First-principles data

InGaZnO4 quenched into the amorphous state at 270 K ps⁻¹, O atom (bonded to 1 In and 2 Ga; 3.28 Å from the defect) at interstitial H (charge +1; as a hydroxyl; nearest metals Zn at 2.3 Å, Zn at 2.4 Å, Ga at 2.5 Å, Ga at 2.8 Å and In at 3.2 Å) by DFT-r2SCAN (remark: not checked against measurements; a learned potential made the glass; without the cell's charged background, about 0.2 eV higher per unit of positive charge; with the core hole its sign may differ) => O 1s binding energy shift in the initial-state approximation, relative to the O mean in the pristine film 0.68 eV, change in the atom's initial-state O 1s binding energy on introducing the defect 0.01 eV